DFT results

orthorhombic niobium pentoxide (Nb2O5) [Pmmn, #59], (010)-oriented surface, film thickness 19.3 Å by PBEsol -> electron affinity 4.72 eV; vs experiment: Nb2O5 (phase not stated): electron affinity 4.33 eV
trigonal BrPV [P3m1, #156], freestanding sheet, 1L by PBE+D3(BJ) (remark: doubtful) -> work function 5.08 eV
rhombohedral AlGaNP [R3m, #160], (11-20)-oriented surface, film thickness 3.5 Å by HSEsol -> electron affinity 3.13 eV
L12 MnNi3 [Pm-3m, #221], neutral carbon interstitial (C(i)), 32 atoms/cell by PBEsol (remark: doubtful) -> density of states within about 0.4 eV of the Fermi level 0.860 states/eV per atom, spin polarisation near the Fermi level 16.76 %
orthorhombic ordered Sc0.6In0.4N [Immm, #71] by PET-MAD-S 1.6 (machine-learned potential) -> energy of formation -1.30 eV/atom
monoclinic BrPSn [Cm, #8] by PBE0@PBE -> theoretical band gap 1.54 eV
orthorhombic Al4TiW [Amm2, #38], neutral tungsten-on-titanium antisite (W(Ti)), vs. pure elements, 36 atoms/cell by PET-MAD-S 1.6 (machine-learned potential) -> defect formation energy 1.55 eV
tetragonal AuZr2 [I4/mmm, #139], platinum dopant on a gold site (Pt(Au)), 1/9 substitution by PBE -> lattice constant a 3.308 Å, lattice constant c 11.60 Å, mean distance from the doped site to its 12 nearest neighbours 3.087 Å, change in volume per atom -0.599 %